Calculated properties

Sb–S glass (57 at.% Sb and 43 at.% S) / r²SCAN with HSE06's shift (remark: a learned potential made the glass) / index of refraction at 1550 nm 4.000
Sb–Se glass (58 at.% Sb and 42 at.% Se) / r²SCAN with HSE06's shift (remark: a learned potential made the glass) / index of refraction at 1550 nm 4.739
amorphous Ge37Se46Te17 / r²SCAN with HSE06's shift (remark: a learned potential made the glass) / index of refraction at 1550 nm 3.147
amorphous As23Se61Te16 / r²SCAN with HSE06's shift (remark: a learned potential made the glass) / index of refraction at 1550 nm 3.063
Ge–Te glass (49 at.% Ge and 51 at.% Te) / r²SCAN with HSE06's shift (remark: a learned potential made the glass) / index of refraction at 1550 nm 4.730
As–Se glass (38 at.% As and 62 at.% Se) / r²SCAN with HSE06's shift (remark: a learned potential made the glass) / index of refraction at 1550 nm 2.862
Ge–Si–Te glass (27 at.% Ge, 34 at.% Si and 39 at.% Te) / r²SCAN with HSE06's shift (remark: a learned potential made the glass) / index of refraction at 1550 nm 4.023
Ge–Sb–Se glass (21 at.% Ge, 39 at.% Sb and 40 at.% Se) / r²SCAN with HSE06's shift (remark: a learned potential made the glass) / index of refraction at 1550 nm 4.215